Simulation summary

At the HSE06 level, a (001)-oriented CaO2 surface (space group Immm) (13.7 Å film) shows a mean NN distance of 1.767 Å, a z_max − z_min of the slab's atomic positions of 11.47 Å and a minimum interatomic distance of 1.465 Å.

According to PBEsol, a (110) film of Pt8V (about 12 Å thick, with Au for the outermost Pt) has a mean NN distance of 2.673 Å, a thickness d from the bottommost to the topmost atom of 10.03 Å and a substituent–host NN distance in the slab of 2.778 Å.

According to HSE06, the (100) surface of SrTe2 (space group I4/mcm) (3.5 Å film) has a mean NN distance of 2.975 Å, a z_max − z_min of the slab's atomic positions of 1.765 Å and a minimum interatomic distance of 2.789 Å.

According to r2SCAN+D3(BJ), a sheet of I3Ni (space group R-3) (2 layers) has a mean NN distance of 2.643 Å, a thickness d from the bottommost to the topmost atom of 9.688 Å and a mean interlayer spacing ⟨d⟩ of 6.596 Å.

According to r2SCAN, a (001)-oriented Co6ScTi5 surface (space group Immm) (6.3 Å film) (remark: doubtful) has a mean NN distance of 2.542 Å, a z_max − z_min of the slab's atomic positions of 4.347 Å and a minimum interatomic distance of 2.473 Å.

At the HSE06+D3 level, a sheet of BiSiTe3 (space group P-31m) (1 layer) shows a mean NN distance of 2.599 Å, a thickness d from the bottommost to the topmost atom of 3.968 Å and a lattice constant a of 7.271 Å.

According to PBEsol, a (100) film of Na3CrO4 (about 10 Å thick (on the ordered crystal's own axes), with S for the outermost O) has a mean NN distance of 1.978 Å, a thickness d from the bottommost to the topmost atom of 9.490 Å and a substituent–host NN distance in the slab of 2.166 Å.

At the PBEsol level, a (0001) film of Au4Nb (about 12 Å thick ({111} on the underlying cubic axes), with Ag for the outermost Au) shows a mean NN distance of 2.874 Å, a thickness d from the bottommost to the topmost atom of 9.374 Å and a substituent–host NN distance in the slab of 2.886 Å.